DFT results

r2SCAN run on monoclinic Ag2AuCa8 (C2/m, No. 12), 197Au Mössbauer resonance finished: quadrupole splitting (Au) = -0.90 mm/s, field gradient Vzz (Au) = -7.79 ×10²¹ V/m², field gradient's asymmetry (Au) = 0.74
r²SCAN+rVV10 run on BaAu2InSe4 (I222), 197Au Mössbauer spectrum finished: quadrupole splitting (Au) = -2.43 mm/s, field gradient Vzz (Au) = -22.9 ×10²¹ V/m², field gradient's asymmetry (Au) = 0.10
r²SCAN + spin-orbit coupling run on tetragonal AsGeMnO (P4/nmm, No. 129) finished: orbital moments (spins along c, Mn) = 0.013 μB, orbital moments (spins along a, Mn) = 0.017 μB
r2SCAN run on monoclinic Ga5Ir2Sr5 (C2/m, No. 12), 193Ir Mössbauer resonance finished: quadrupole splitting (Ir) = 2.34 mm/s, field gradient Vzz (Ir) = 14.6 ×10²¹ V/m², field gradient's asymmetry (Ir) = 0.48
r2SCAN run on orthorhombic Fe2Pd4Pt (Immm, No. 71) finished: field gradient Vzz (Pt) = 6.61 ×10²¹ V/m², field gradient's asymmetry (Pt) = 0.33
r²SCAN+rVV10 run on monoclinic Br6CsNpSr (Cc, No. 9) finished: volume = 36.7 Å³ per atom
r²SCAN+rVV10 with HSE06 band edges run on monoclinic As2Se2Te (C2/m, No. 12), F dopant on a Se site (F_Se), on the 4i (0.14, 0, 0.97) site finished: transition level above valence band (+1/-1) = 0.85 eV, transition level below conduction band (+1/-1) = 0.15 eV
r²SCAN+rVV10 run on orthorhombic Ca4Pt (Cmce, No. 64) finished: field gradient Vzz (Pt) = 1.67 ×10²¹ V/m², field gradient's asymmetry (Pt) = 0.39
r²SCAN+rVV10 with HSE06 band edges run on monoclinic Bi2In4S9(001)/tetragonal Ga2AsP(100) [zincblende (110)] heterointerface (remark: this method missed its lab check) finished: conduction offset (film less substrate) = -0.57 eV
r²SCAN + spin-orbit coupling run on monoclinic Se3Sn (P21/m, No. 11) (remark: The undoped crystal's own electrons and holes change the coefficient by 10 μV/K or more up to 10²⁰ per cm³ at 300 K, up to 10²⁰ at 600 K and up to 10²¹ at 900 K, and the second set's often at heavier doping and lower temperature too. Those values hang on the overlap, and on giving electrons and holes the same relaxation time. r2SCAN can close a real gap. HSE06 gives these bands no gap) finished: undoped Seebeck coefficient (best conducting, 600 K) = -9 μV/K
r2SCAN run on germanium (Ge), divacancy (V_Ge–V_Ge) finished: transition level above valence band (-3/-4) = 0.48 eV
r2SCAN run on tetragonal Fe5IrRh4 (P4/mmm, No. 123), 193Ir Mössbauer resonance finished: quadrupole splitting (Ir) = 0.05 mm/s, field gradient Vzz (Ir) = 0.34 ×10²¹ V/m², field gradient's asymmetry (Ir) = 0.00
r²SCAN with HSE06 band edges run on orthorhombic Y2TiO5 (Pnma), interstitial Ti, in the growth that favours it most (remark: further charges may be stable) finished: formation energy with Fermi level at valence band top (charge +1) = -1.50 eV
r²SCAN + spin-orbit coupling run on monoclinic Cr2Te4V (C2/m, No. 12) finished: orbital moments (spins along [1 0 0.52], Cr) = 0.019 μB, orbital moments (spins along [1 0 0.52], V) = -0.035 μB, orbital moments (spins along b, Cr) = 0.021 μB
r²SCAN + spin-orbit coupling run on CdZn4Se5 (R3m) finished: undoped Seebeck coefficient with scattering by density of states (600 K) = -1078 μV/K
r²SCAN with HSE06 band edges run on α-yttrium sulfofluoride (P4/nmm, No. 129), O dopant on a F site (O_F), growth conditions most conducive to defect formation finished: formation energy with Fermi level in mid gap = 0.44 eV
r2SCAN run on Sr6NiIn2 (P21/c) finished: quadrupole coupling size (In) = 151 MHz, highest NQR line (In) = 23.3 MHz
HSE06 run on MoN2 (P63/mmc), Si on N's site finished: transition level above valence band (0/-1) = 0.03 eV, transition level below conduction band (0/-1) = 1.55 eV
DD-RSH-CAM run on monoclinic AsP5 (Cm, No. 8), Si dopant on a P site (Si_P), 2a (0.6, 0, 0.7) finished: transition level above valence band (0/-1) = 0.05 eV, transition level below conduction band (0/-1) = 0.67 eV
r²SCAN+U run on monoclinic Co2F7K3 (C2, No. 5), T/K = 300 finished: lattice thermal conductivity (a) = 1.4 W/(m K), lattice thermal conductivity (b) = 2.4 W/(m K), lattice thermal conductivity (c) = 2.4 W/(m K)
r2SCAN run on trigonal AuHf2Zn6 (P-3m1, No. 164) finished: field gradient Vzz (Au) = 7.28 ×10²¹ V/m², field gradient's asymmetry (Au) = 0.00
r²SCAN + spin-orbit coupling run on hexagonal Fe3MgMn3P4 (P-6m2, No. 187) finished: orbital moments (spins along c, Mn) = 0.022 μB, orbital moments (spins along c, Fe) = 0.054 μB, orbital moments (spins along [120], Mn) = 0.022 μB, orbital moments (spins along [120], Fe) = 0.039 μB
r²SCAN + spin-orbit coupling run on monoclinic BaMg3Sn2 (C2/m, No. 12), mobile holes (h⁺) (remark: The undoped crystal's own electrons and holes change the coefficient by 10 μV/K or more up to 10²¹ per cm³ at 300 K, up to 10²¹ at 600 K and up to 10²¹ at 900 K, and the second set's often at heavier doping and lower temperature too. Those values hang on the overlap, and on giving electrons and holes the same relaxation time. r2SCAN can close a real gap. HSE06 gives these bands no gap) finished: Seebeck coefficient at 300 K (doping 1e+18 per cm³) = 13 μV/K, Seebeck coefficient at 300 K (doping 1e+19 per cm³) = 13 μV/K
r²SCAN+U run on Eu2ZnO2BrCl (I4mm) finished: Curie Weiss temperature = 16 K